First-principles data

* K2MgCl4 (space group Fd-3m), (210) surface: r²SCAN+rVV10 γ_surf 0.31 J/m²
* (110)-oriented CuY2CsSe4 surface (space group Cmcm): r²SCAN+rVV10 γ_surf 0.59 J/m²
* (101)-oriented SnAl3MgN5 surface (space group I-4): DFT-r2SCAN (remark: may be polar) γ_surf 2.39 J/m²
* (10-11)-oriented Ga4Ag3O8 surface (space group R-3m): DFT-r2SCAN γ_surf 0.77 J/m²